Simulation summary

Sc$_2$YN$_3$(0 0 1) slab (Cmcm, orthorhombic), 11.7 Å thick / PBEsol (remark: doubtful: the gap is so narrow that the bands may be crossed or inverted) / calculated minimum vertical band gap: 0.121 eV
PbSi3C4 (Pmm2) / HSE06 / calculated max. energy gap near E$_F$: 1.572 eV / calculated occupied-unoccupied gap: 1.572 eV
Mg$_2$AsI (R3m, rhombohedral) / PBE / a: 4.461 Å / lattice constant c: 23.07 Å / calculated density: 3.138 g/cm^3 / average nearest-neighbor distance: 2.631 Å / shortest interatomic distance d$_{min}$: 2.488 Å
Cd4HgS5 (R3m) / LDA (remark: doubtful: the gap is so narrow that the bands may be inverted) / harmonic average of the effective mass of holes over crystal directions: 0.121 m_e
ZrTiCN (R3m, rhombohedral), boron at the carbon position ($\mathrm{B_{C}}$), on 1 of 7 sublattice sites / PET-OMAD-S (machine-learned potential) / substitution energy: 1.1 eV
ordered CdS$_{0.5}$Se$_{0.5}$ (P3m1, trigonal) / PBEsol / a: 4.214 Å / lattice constant c: 20.66 Å
Ni$_2$LuB$_2$C(1 0 0) slab (I4/mmm, tetragonal), 5.1 Å thick / PW91 / average DOS within approximately ±0.2 eV of the Fermi level: 0.519 states/eV per atom
rutile WO$_2$, nitrogen at the oxygen position ($\mathrm{N_{O}}$), N doping level: 25% / r2SCAN / average DOS within approximately ±0.4 eV of the Fermi level: 0.427 states/eV per atom
Ga$_3$InAs$_2$Sb$_2$ (Cm, monoclinic) / PBE / calculated VBM–CBM gap: 0.0 eV
ordered Bi$_2$Se$_{0.5}$Te$_{2.5}$, neutral vacant tellurium site ($\mathrm{Vac_{Te}}$) (site 1 of 3) in a sheet, 20 atoms/cell / PBE (remark: doubtful) / EA: 4.2 eV
BaSrSi4 (P2/m), neutral Si vacancy (site 1 of 2), 24-atom cell, from the pure elements / PBEsol / E$_f$: 1.0 eV
Nb3Mo3Al2C4 (P-3m1) / r2SCAN / a: 3.074 Å / lattice constant c: 18.91 Å
Hf9Si9C16P2 (Cm), middle pair / r2SCAN (remark: doubtful) / energy of the pair relative to the two isolated defects: 2.369 eV
TiTaAgAl3 (Amm2) / PBE / a: 4.157 Å / b lattice parameter: 3.985 Å / lattice constant c: 11.97 Å
In2GaAl2P5 (Cm), (010) surface, 7.9 Å film / PBEsol / average nearest-neighbor distance: 2.375 Å / film thickness (nucleus to nucleus): 6.638 Å / shortest interatomic distance d$_{min}$: 2.317 Å
ZrGe$_2$Si$_3$O$_{12}$ (P1, triclinic) / r2SCAN+D3(BJ)-ATM (remark: doubtful: it includes the strain energy of another functional's geometry) / enthalpy of mixing ΔH$_{mix}$ from the P2 end members GeSiO$_4$ and ZrSiO$_4$: 1.313 meV/atom